Computed values

HfZn3Zr2 (P4/mmm); r²SCAN; atomic volume: 18.1 Å³/atom
CoIr3 (I4/mmm); r²SCAN; atomic volume: 13.6 Å³/atom
LaPd3Sn2 (C2/m); r²SCAN; atomic volume: 21.2 Å³/atom
CaNiAs2 (I4/mmm); r²SCAN; atomic volume: 19.2 Å³/atom